Simulation summary

| crystal | symmetry | theory | heat of formation [eV/atom] |
|---|---|---|---|
| ThFe<sub>2</sub>GeC | Cmcm, orthorhombic | r2SCAN | -0.37 |